## otherwise H-covered Si(001)-2×1, reaction Si2H6(g) → SiH3* + SiH3* (dissociative adsorption) at the two atoms of one dimer (bare Si and bare Si), 2.36 nm² cell
transition-state theory on HSE06-D3(BJ)//r²SCAN+rVV10 with a CCSD(T) cluster correction results
remark: r2SCAN+rVV10 missed its lab check on barriers
log₁₀ of the rate of crossing the barrier from the gas, per free site, in s⁻¹, at p = 1 Torr and T = 400 °C: -0.1
log₁₀ of the rate of crossing the barrier from the gas, per free site, in s⁻¹, at p = 1 Torr and T = 600 °C: 0.5
log₁₀ of the rate of crossing the barrier from the gas, per free site, in s⁻¹, at p = 1 Torr and T = 800 °C: 0.9
log₁₀ of the rate of crossing the barrier from the gas, per free site, in s⁻¹, at p = 1 Torr and T = 1000 °C: 1.2
log10 of the rate constant in s⁻¹ from the adsorbed state at 400 °C: 7.8
log10 of the rate constant in s⁻¹ from the adsorbed state at 600 °C: 9.0